Calculated properties

Task: estimate the r2SCAN meta-GGA result for copper replacing magnesium in perovskite potassium magnesium fluoride in Pm-3m (sublattice concentration 1/8).
Answer: net spin moment of the cell 1 μB and largest spin moment on one atom 0.797 μB

Task: estimate the mBJ result for gallium replacing magnesium in magnesium nickel oxide MgNi2O4 in I4_1/a (sublattice concentration 1/4).
Answer: net spin moment of the cell 8.999 μB and largest spin moment on one atom 1.264 μB

Task: estimate the r2SCAN meta-GGA result for nitrogen replacing oxygen (site 2 of 6) in ordered Ga1.5Al0.5O3 in Cm (sublattice concentration 1/18).
Answer: net spin moment of the cell 1 μB and largest spin moment on one atom 0.610 μB

Task: estimate the r2SCAN+rVV10 result for bromine replacing sulfur (site 2 of 3) in wurtzite-stannite copper cadmium germanium sulfide in Pmn2_1 (12.5% Br doping) (remark: doubtful).
Answer: net spin moment of the cell 0.958 μB

Q: What does r2SCAN+D3(BJ) give for bromine replacing selenium in strontium magnesium selenide SrMgSe2 in R-3m (biaxially strained by -1.5% in the (0001) plane ({111} in cubic notation), 25% replaced by bromine)?
A: The net spin moment of the cell is 0.982 μB and the largest spin moment on one atom is 0.131 μB.

Q: What does r2SCAN meta-GGA give for gallium replacing zinc (site 3 of 4) in zinc sulfide (ZnS) in R3m (sublattice concentration 1/16) (remark: doubtful: the moment doesn't fit the electron count, so bands are partly filled on this k-mesh)?
A: The net spin moment of the cell is 0.630 μB and the largest spin moment on one atom is 0.194 μB.

Task: estimate the LDA+U result for titanium replacing yttrium in yttrium niobate (YNbO4) in P2/c (sublattice concentration 1/4).
Answer: net spin moment of the cell 1 μB and largest spin moment on one atom 0.908 μB

Task: estimate the DFT (PBEsol) result for neutral antisite lanthanum on the barium sublattice in barium lanthanum tantalum oxide Ba2LaTaO6 in Pm (cell size N_atoms = 30).
Answer: net spin moment of the cell 1 μB and largest spin moment on one atom 0.057 μB

Q: What does r2SCAN meta-GGA give for neutral antisite magnesium on the silicon sublattice in ordered MgSn0.5Si0.5N2 in I-4 (cell size N_atoms = 40)?
A: The net spin moment of the cell is 2 μB and the largest spin moment on one atom is 0.248 μB.

Q: What does PBE+D3(BJ) give for mercury replacing lithium in ordered Na0.5Li0.5Ba0.75Sr0.25H3 in P-4m2 (sublattice concentration 1/4) (remark: doubtful)?
A: The net spin moment of the cell is 0.267 μB and the largest spin moment on one atom is 0.006 μB.

Q: What does DFT (PBE) give for iridium replacing palladium in vacancy-ordered double perovskite Cs2PdI6 (sublattice concentration 1/4) (remark: doubtful)?
A: The net spin moment of the cell is 0.000 μB and the largest spin moment on one atom is 0.000 μB.

Task: estimate the r2SCAN meta-GGA result for a neutral B vacancy in calcite-type InBO3 in R-3c (40-atom cell).
Answer: net spin moment of the cell 3 μB and largest spin moment on one atom 0.878 μB

Task: estimate the r2SCAN meta-GGA result for carbon replacing nitrogen (site 2 of 4) in α-silicon nitride in P31c (sublattice concentration 1/16) (remark: doubtful: the moment doesn't fit the electron count, so bands are partly filled on this k-mesh).
Answer: net spin moment of the cell 0.501 μB and largest spin moment on one atom 0.210 μB

Q: What does DFT (PBE) give for titanium replacing bismuth in a sheet of BiSbS3 (sublattice concentration 1/4) (remark: doubtful: the moment doesn't fit the electron count, so bands are partly filled on this k-mesh)?
A: The net spin moment of the cell is 0.778 μB and the largest spin moment on one atom is 0.525 μB.

Q: What does RPBE give for a neutral S-on-W antisite in WMoSSe3 in P3m1 (24-atom cell) (remark: doubtful)?
A: The net spin moment of the cell is 0.421 μB and the largest spin moment on one atom is 0.050 μB.

Q: What does r2SCAN+D3(BJ) give for a neutral Te vacancy (site 1 of 3) in Mo4S5Te3 in P3m1 (36-atom cell)?
A: The net spin moment of the cell is 0.084 μB and the largest spin moment on one atom is 0.021 μB.

Q: What does DFT-LDA give for Bi substituting for Ti in tetragonal PbTiO3 in P4mm (25% Bi)?
A: The net spin moment of the cell is 1 μB and the largest spin moment on one atom is 0.227 μB.

Q: What does r2SCAN meta-GGA give for a neutral magnesium vacancy in magnesium tantalate (MgTa2O6) in Pmn2_1 (cell size N_atoms = 36)?
A: The net spin moment of the cell is 2 μB and the largest spin moment on one atom is 0.313 μB.

Q: What does DFT (PBEsol) give for antimony replacing titanium (site 1 of 2) in ordered Hf0.25Zr0.25Ti0.5O2 in Imm2 (sublattice concentration 1/6) (remark: doubtful)?
A: The net spin moment of the cell is 0.325 μB and the largest spin moment on one atom is 0.094 μB.

Task: estimate the r2SCAN meta-GGA result for tantalum replacing tungsten (site 4 of 4) in ordered WS1.25Se0.75 in P3m1 (sublattice concentration 1/12) (remark: doubtful).
Answer: net spin moment of the cell 0.002 μB and largest spin moment on one atom 0.001 μB

Task: estimate the r2SCAN meta-GGA result for Bi substituting for Pb in PbF2 in Immm (under +1.6% of biaxial strain in the (110) plane, 1 in 8) (remark: doubtful).
Answer: net spin moment of the cell 0.332 μB and largest spin moment on one atom 0.065 μB

Q: What does optB88-vdW give for zinc replacing gallium in ordered In0.75Ga0.25Se in P3m1 (sublattice concentration 1/4) (remark: doubtful: a missing or small moment may come from starting with too little spin, or none)?
A: The net spin moment of the cell is 0.000 μB and the largest spin moment on one atom is 0.000 μB.

Task: estimate the DFT (PBEsol) result for iron replacing hafnium in ordered Ba0.5Sr0.5HfO3 in Cmmm (25% Fe doping).
Answer: net spin moment of the cell 4 μB and largest spin moment on one atom 3.272 μB

Task: estimate the DFT (PBE) result for tin replacing bismuth in Li6SbBi in R-3m (-0.5% equibiaxial strain in (0001) ∥ cubic {111}, replacing 1 in every 4) (remark: doubtful).
Answer: net spin moment of the cell 0.397 μB and largest spin moment on one atom 0.083 μB